Relaxed structures from a DFT study of an O vacancy near the interface of amorphous HfO2 on amorphous In3GaZn2O8

They can include metastable forms and reference structures, such as a clean host or a free molecule. Learned potentials proposed many of the starting structures, and made any amorphous part.

A reaction's end (Ga10H2Hf40In30O159Zn20), relaxed in HSE06:
261
Lattice="11 0 0 0 11 0 0 0 26.6804" pbc="T T T"
In 1.663 9.322 0.256
O 4.186 5.755 0.393
O 5.082 10.941 0.513
Ga 0.657 4.145 0.596
O 10.204 5.334 0.664
O 3.379 8.287 0.724
In 9.557 1.808 0.948
Zn 5.059 1.808 1.113
H 1.558 5.562 1.106
O 0.238 7.881 1.076
O 6.965 5.274 1.446
Zn 6.876 7.388 1.448
O 7.446 9.639 1.464
O 8.807 7.33 1.629
In 9.607 9.368 1.772
O 0.682 2.843 1.945
In 4.783 9.431 1.944
O 0.719 10.242 1.944
In 1.828 1.016 2.117
Ga 0.739 6.498 2.177
In 8.867 5.236 2.303
In 3.749 6.276 2.313
Zn 7.217 0.32 2.36
O 9.26 0.38 2.472
O 3.613 2.053 2.513
O 6.457 2.159 2.539
Zn 6.034 4.005 2.495
H 2.631 4.763 2.553
O 9.143 3.169 2.733
O 5.349 7.553 2.795
O 3.118 10.349 2.954
O 2.094 7.252 3.165
O 10.662 5.752 3.458
Zn 3.26 3.63 3.598
O 5.794 10.569 3.562
O 4.887 4.893 3.706
In 1.565 9.161 3.675
Zn 4.272 0.71 3.862
In 0.066 3.515 3.946
O 10.291 9.052 3.868
Zn 7.818 2.377 3.98
O 0.728 1.319 4.173
O 8.08 5.643 4.281
In 10.025 0.122 4.487
In 5.855 6.547 4.731
In 9.288 7.369 4.652
O 8.071 0.625 4.945
O 7.318 8.069 4.885
O 1.935 3.745 5.019
In 6.665 9.899 5.355
O 3.554 1.333 5.484
O 9.914 3.691 5.639
O 7.167 3.074 5.691
O 3.883 6.866 5.683
O 1.873 9.132 5.707
Ga 8.196 4.627 5.877
In 1.592 1.4 6.159
In 2.68 5.235 6.303
O 4.756 9.705 6.337
O 6.433 5.483 6.399
O 10.794 0.106 6.464
O 9.953 7.923 6.526
Ga 3.394 8.434 6.524
Ga 4.275 0.407 6.922
Zn 5.601 3.588 6.907
Zn 0.372 9.208 6.936
In 7.682 1.392 6.962
O 7.49 10.334 7.214
O 5.619 1.556 7.393
O 8.904 5.311 7.464
O 1.078 5.548 7.505
O 3.926 4.244 7.552
In 10.641 4.004 7.686
O 2.741 0.338 7.888
O 0.913 2.309 7.928
Ga 9.205 7.06 7.931
O 9.142 2.298 8.055
Zn 6.452 6.032 8.214
O 2.897 8.111 8.273
In 10.414 0.599 8.537
O 7.596 7.557 8.74
O 6.402 4.063 8.84
O 0.524 9.764 8.832
Zn 1.52 6.75 9.004
In 7.085 9.663 9.107
Zn 2.208 1.933 9.348
O 10.447 7.026 9.293
Zn 5.483 1.324 9.416
In 2.671 9.814 9.499
In 4.377 4.462 9.602
O 5.05 10.395 9.569
O 7.351 1.22 9.714
In 8.091 3.331 9.747
O 9.098 10.038 9.73
O 10.083 4.235 9.799
O 5.332 6.412 9.846
O 4.049 2.449 9.906
O 2.711 5.665 10.26
Ga 10.543 8.807 10.251
O 10.487 1.205 10.499
O 2.356 0.452 10.733
O 1.351 8.044 10.708
Ga 9.833 5.908 10.782
In 7.053 7.057 11.015
In 3.823 7.198 11.117
In 8.598 0.568 11.244
O 1.701 2.972 11.19
O 8.05 5.265 11.172
O 6.676 9.076 11.161
O 9.195 7.664 11.332
O 3.603 9.154 11.531
Ga 5.192 10.136 11.536
In 10.661 3.03 11.581
O 8.562 2.694 11.759
Zn 0.805 0.383 11.85
In 3.592 1.923 11.934
O 4.086 4.079 12.1
In 2.068 4.793 12.116
O 10.833 9.694 12.084
O 5.453 0.889 12.222
O 10.911 5.237 12.168
O 5.434 6.763 12.549
In 1.341 8.317 12.782
Zn 8.069 4.195 12.897
O 8.104 10.71 13.027
O 10.849 1.516 13.146
In 9.151 8.802 13.088
O 2.62 6.601 13.18
Ga 5.006 5.111 13.272
O 2.63 1.007 13.559
O 5.224 9.868 13.673
O 6.414 4.097 13.798
O 10.719 7.49 13.86
O 1.251 3.935 13.953
Zn 5.891 8.063 13.989
O 7.75 7.75 14.094
Hf 6.374 0.432 14.211
Zn 3.39 10.371 14.336
O 9.211 4.596 14.412
Hf 10.984 5.578 14.374
Zn 9.79 0.743 14.684
Hf 1.2 2.032 14.687
O 2.245 8.775 14.652
O 4.329 5.31 14.999
O 5.21 1.933 15.089
Hf 3.137 7.002 15.345
O 8.079 0.468 15.389
O 0.492 10.961 15.387
Zn 8.29 6.73 15.577
O 10.45 2.452 15.656
O 4.893 7.989 15.668
Hf 5.826 3.905 15.77
O 1.487 5.923 15.831
O 2.46 2.394 16.238
O 5.869 10.786 16.19
O 10.005 5.959 16.251
O 3.117 10.735 16.287
O 7.484 2.817 16.383
Hf 9.256 3.873 16.436
O 6.947 5.464 16.381
Hf 1.37 9.753 16.676
Hf 4.34 1.23 16.849
O 7.628 7.947 17.067
Hf 5.799 8.949 17.207
Hf 7.772 0.929 17.317
O 4.673 3.396 17.337
O 2.483 7.85 17.272
O 10.784 8.307 17.377
O 0.119 4.124 17.605
Hf 0.628 6.433 17.649
O 9.453 10.703 17.67
Hf 1.995 3.328 17.919
O 9.235 2.097 18.243
O 8.615 4.671 18.214
O 5.935 1.285 18.334
Hf 7.065 6.038 18.349
Hf 9.028 8.826 18.343
O 5.29 7.41 18.432
O 4.478 9.912 18.525
O 7.205 10.034 18.522
O 1.275 10.692 18.47
O 3.352 1.906 18.681
O 2.157 5.197 18.715
O 0.886 2.148 19.132
Hf 10.469 0.587 19.231
O 5.949 4.836 19.323
Hf 5.225 3.017 19.45
Hf 10.023 3.701 19.442
Hf 3.589 8.165 19.383
O 10.655 5.897 19.506
O 8.322 7.213 19.511
O 1.47 7.744 19.742
O 10.002 9.514 19.992
Hf 5.87 10.71 20.027
Hf 2.481 0.692 20.09
O 6.803 2.489 20.523
Hf 1.486 5.807 20.633
O 4.496 1.048 20.733
O 9.818 1.961 20.704
O 8.688 4.528 20.736
O 3.582 6.588 20.659
O 2.697 9.726 20.734
O 5.053 9.047 20.911
O 0.621 0.203 21.005
O 0.458 4.012 21.037
O 4.255 3.7 21.143
Hf 9.251 6.371 21.162
Hf 0.681 9.097 21.189
O 7.305 10.669 21.368
O 2.276 1.936 21.722
O 0.062 7.007 21.877
Hf 7.446 3.541 22.016
Hf 0.3 2.167 22.084
O 7.99 7.632 22.121
Hf 4.319 5.494 22.227
O 6.328 5.229 22.386
O 2.201 5.658 22.534
Hf 3.893 9.133 22.602
Hf 4.124 2.159 22.655
Hf 8.158 9.556 22.669
O 1.947 8.569 22.81
O 10.18 9.414 22.794
O 4.157 0.036 23.125
O 8.738 5.357 23.096
O 6.158 2.392 23.26
O 8.856 2.635 23.272
O 4.818 7.362 23.259
O 3.978 4.049 23.635
O 0.56 0.69 23.739
O 0.389 3.258 23.824
Hf 7.087 6.653 23.782
Hf 1.298 6.899 23.82
O 7.147 8.725 24.241
O 8.575 10.951 24.225
Hf 9.671 4.205 24.512
O 3.185 1.839 24.568
Hf 7.497 1.72 24.668
Hf 10.456 10.256 24.687
O 10.82 5.958 24.837
O 6.085 0.247 24.932
O 3.723 9.2 24.852
O 2.748 6.319 25.032
O 5.628 5.787 25.064
O 0.555 8.541 25.224
Hf 4.092 0.121 25.266
Hf 1.162 1.866 25.286
O 8 3.533 25.484
O 8.234 6.388 25.455
Hf 3.822 4.328 25.612
Hf 4.373 7.397 25.698
Hf 7.204 9.915 26.088
O 10.848 0.513 26.234
O 10.534 3.024 26.179
O 9.207 9.163 26.169
O 2.084 3.567 26.255
Zn 6.717 4.702 26.305
Hf 9.88 7.128 26.285
O 5.211 3.169 26.45
O 2.382 0.358 26.537
O 7.909 0.965 26.612
O 5.985 8.287 26.601

A reaction's end (Ga10Hf40In30O159Zn20), relaxed in HSE06:
259
Lattice="11 0 0 0 11 0 0 0 26.6804" pbc="T T T"
O 5.156 3.282 0.06
In 1.698 9.195 0.254
O 4.207 5.777 0.38
O 10.061 5.245 0.546
O 5.065 10.928 0.503
Ga 0.73 4.191 0.782
O 3.464 8.27 0.763
In 9.606 1.845 0.966
O 0.44 7.605 1.043
Zn 4.972 1.72 1.17
O 6.982 5.405 1.409
Zn 6.923 7.468 1.44
O 7.386 9.675 1.471
O 8.865 7.398 1.617
In 9.576 9.405 1.782
O 0.585 2.628 1.911
Zn 5.754 4.05 1.948
O 0.673 10.1 1.883
In 1.782 0.892 2.038
In 4.831 9.478 1.972
Ga 0.845 6.194 2.243
In 3.72 6.491 2.197
Zn 7.203 0.411 2.316
In 8.845 5.247 2.302
O 9.243 0.395 2.472
O 3.517 1.986 2.525
O 6.412 2.239 2.476
O 9.132 3.192 2.764
O 5.393 7.601 2.8
O 3.049 10.275 2.956
O 2.093 7.136 3.274
O 4.648 4.91 3.36
O 10.516 5.881 3.526
O 5.749 10.638 3.553
Zn 3.339 3.493 3.667
In 1.476 9.058 3.661
Zn 4.14 0.628 3.921
Zn 7.67 2.477 3.931
In 0.016 3.439 3.945
O 10.259 9.091 3.89
O 0.676 1.302 4.266
O 7.946 5.617 4.253
In 9.94 0.137 4.5
In 5.85 6.521 4.64
In 9.276 7.345 4.611
O 1.899 4.063 4.71
O 7.988 0.665 4.915
O 7.316 8.077 4.855
In 6.65 9.903 5.32
O 3.461 1.394 5.503
O 9.873 3.698 5.639
O 3.879 6.911 5.637
O 7.103 3.092 5.691
O 1.83 9.209 5.701
Ga 8.148 4.633 5.857
In 1.506 1.118 6.239
In 2.62 5.309 6.224
O 4.716 9.753 6.273
O 6.349 5.496 6.357
O 10.652 0.016 6.503
O 9.92 7.863 6.513
Ga 3.367 8.469 6.487
Ga 4.253 0.437 6.913
In 7.635 1.407 6.928
Zn 5.544 3.605 6.895
Zn 0.309 9.141 6.946
O 7.436 10.349 7.203
O 5.576 1.58 7.398
O 3.852 4.273 7.479
O 8.828 5.277 7.472
O 1.039 5.509 7.485
In 10.6 3.96 7.671
O 2.72 0.263 7.875
O 0.858 2.235 7.914
Ga 9.163 7.022 7.922
O 9.088 2.287 8.053
Zn 6.386 6.048 8.173
O 2.845 8.101 8.222
In 10.306 0.557 8.562
O 7.556 7.548 8.725
O 6.345 4.076 8.816
O 0.476 9.743 8.834
Zn 1.489 6.723 8.979
In 7.041 9.653 9.09
O 10.415 7.005 9.28
Zn 5.439 1.323 9.421
Zn 2.13 1.922 9.361
In 4.311 4.463 9.536
In 2.621 9.768 9.51
O 5.022 10.39 9.564
O 7.305 1.242 9.727
In 8.039 3.343 9.738
O 9.046 10.033 9.732
O 10.05 4.216 9.788
O 5.283 6.413 9.827
O 3.989 2.451 9.875
O 2.672 5.65 10.246
Ga 10.507 8.787 10.247
O 10.436 1.189 10.513
O 2.321 0.431 10.723
O 1.334 8.035 10.69
Ga 9.808 5.89 10.77
In 7.017 7.043 10.985
In 3.794 7.168 11.139
O 1.659 2.953 11.183
O 8.02 5.256 11.158
O 6.646 9.061 11.152
In 8.537 0.574 11.254
O 9.17 7.652 11.319
O 3.581 9.136 11.528
Ga 5.167 10.124 11.533
In 10.619 3.018 11.585
Zn 0.769 0.375 11.846
O 8.524 2.698 11.763
In 3.567 1.913 11.917
O 4.053 4.061 12.107
In 2.04 4.774 12.105
O 10.811 9.677 12.073
O 5.426 0.878 12.214
O 10.883 5.222 12.16
O 5.424 6.742 12.547
In 1.332 8.315 12.772
Zn 8.05 4.201 12.903
O 8.072 10.695 13.029
In 9.131 8.79 13.077
O 10.836 1.508 13.157
O 2.612 6.591 13.152
Ga 4.981 5.091 13.275
O 2.621 1.007 13.556
O 5.214 9.861 13.675
O 6.398 4.09 13.806
O 10.71 7.483 13.845
O 1.24 3.93 13.95
Zn 5.881 8.052 13.982
O 7.742 7.75 14.104
Hf 6.366 0.422 14.219
Zn 3.381 10.375 14.337
O 9.202 4.595 14.415
Hf 10.977 5.576 14.369
O 2.247 8.771 14.635
Zn 9.796 0.738 14.702
Hf 1.2 2.03 14.692
O 4.324 5.311 15.007
O 5.214 1.93 15.104
Hf 3.138 7.012 15.345
O 8.081 0.465 15.394
O 0.502 10.961 15.399
Zn 8.293 6.73 15.582
O 10.451 2.45 15.663
O 4.901 7.986 15.675
Hf 5.827 3.907 15.782
O 1.488 5.927 15.816
O 2.463 2.383 16.244
O 10.012 5.96 16.249
O 5.874 10.783 16.198
O 3.126 10.73 16.292
O 7.491 2.82 16.395
Hf 9.264 3.874 16.442
O 6.954 5.464 16.39
Hf 1.378 9.758 16.698
Hf 4.351 1.223 16.865
O 7.647 7.948 17.078
Hf 5.817 8.946 17.208
Hf 7.792 0.933 17.326
O 4.668 3.395 17.346
O 2.484 7.85 17.258
O 10.795 8.307 17.389
O 0.144 4.129 17.603
Hf 0.645 6.431 17.641
O 9.475 10.711 17.684
Hf 2.026 3.333 17.922
O 8.64 4.679 18.219
O 9.252 2.104 18.255
O 5.959 1.292 18.352
Hf 7.091 6.042 18.357
O 5.309 7.419 18.443
Hf 9.045 8.833 18.358
O 4.5 9.92 18.529
O 7.223 10.038 18.524
O 1.291 10.7 18.489
O 3.372 1.905 18.698
O 2.181 5.208 18.713
O 0.909 2.163 19.142
Hf 10.491 0.599 19.248
O 5.959 4.843 19.312
Hf 10.056 3.707 19.447
Hf 3.623 8.177 19.407
Hf 5.253 3.025 19.473
O 10.688 5.907 19.509
O 8.353 7.214 19.517
O 1.511 7.761 19.756
O 10.019 9.526 20.01
Hf 5.892 10.72 20.031
Hf 2.502 0.716 20.122
O 6.828 2.524 20.556
Hf 1.522 5.818 20.634
O 9.845 1.977 20.72
O 8.716 4.535 20.733
O 3.619 6.594 20.671
O 4.525 1.059 20.756
O 2.725 9.75 20.752
O 5.074 9.056 20.92
O 0.643 0.222 21.023
O 0.484 4.028 21.048
O 4.276 3.71 21.164
Hf 9.296 6.369 21.164
Hf 0.709 9.113 21.199
O 7.335 10.684 21.363
O 2.303 1.953 21.761
O 0.101 7.019 21.879
Hf 0.318 2.192 22.116
Hf 7.505 3.563 22.051
O 8.049 7.653 22.11
Hf 4.35 5.499 22.244
O 6.363 5.252 22.371
O 2.234 5.66 22.537
Hf 3.912 9.155 22.611
Hf 4.159 2.18 22.686
Hf 8.219 9.58 22.656
O 1.978 8.579 22.814
O 10.236 9.442 22.806
O 8.769 5.353 23.102
O 4.154 0.058 23.152
O 6.201 2.413 23.289
O 8.921 2.645 23.304
O 4.84 7.386 23.275
O 4.02 4.059 23.661
Hf 7.143 6.68 23.746
O 0.6 0.726 23.768
O 0.443 3.297 23.846
Hf 1.333 6.904 23.819
O 7.194 8.752 24.212
O 8.612 10.953 24.24
Hf 9.739 4.23 24.593
Hf 7.553 1.731 24.683
O 3.259 1.892 24.656
Hf 10.503 10.283 24.713
O 10.848 5.996 24.821
O 3.729 9.193 24.861
O 6.106 0.274 24.952
O 5.668 5.795 25.035
O 2.782 6.317 25.038
O 0.587 8.556 25.226
Hf 4.1 0.118 25.282
Hf 1.174 1.917 25.328
O 8.263 6.427 25.435
O 8.01 3.546 25.495
Hf 3.832 4.323 25.648
Hf 4.438 7.394 25.643
Hf 7.246 9.928 26.068
O 10.87 0.545 26.246
O 10.593 3.046 26.187
Zn 6.965 4.96 26.232
O 9.255 9.184 26.21
O 2.1 3.606 26.328
Hf 9.959 7.124 26.343
O 6.035 8.291 26.543
O 2.388 0.298 26.557
O 7.95 0.972 26.623
